## Cs2HgF6 in Fm-3m, (110) face, 12.8 Å film
DFT-PBEsol results
surface energy γ: 0.11 J/m2

## Zn5SSe3Te in R3m, (11-20) face, 8.0 Å film
HSE12 results
remark: doubtful: it includes the strain energy of another functional's geometry
surface energy γ: 0.31 J/m2

## HfSnGe2O8 in Cmmm, (100) face, 9.7 Å film
SevenNet-0 (machine-learned potential) results
surface energy γ: 0.96 J/m2

## MgZn3O4 in Cmcm, (010) face, 7.8 Å film
DFT (LDA) results
remark: doubtful: it includes the strain energy of another functional's geometry
surface energy γ: 2.77 J/m2

## Cr3Al4 in I4/mmm, (100) face, 6.0 Å film
DFT-r2SCAN results
remark: doubtful: it includes the strain energy of another functional's geometry
surface energy γ: 2.13 J/m2

## YScN2 in I41/amd, (110) face, 13.3 Å film
AM05 results
remark: doubtful: it includes the strain energy of another functional's geometry
surface energy γ: 2.29 J/m2

## ScIn4N5 in Cm, (010) face, 3.5 Å film
DFT-PBEsol results
surface energy γ: 1.28 J/m2

## MoPd5 in P-62m, (10-10) face, 4.1 Å film
EAM (force field) results
surface energy γ: 1.66 J/m2